Calculations on K2SnS3 in Cmc21 with r2SCAN+rVV10 yield a magnetic moment per atom of 0.00 Bohr magnetons per atom.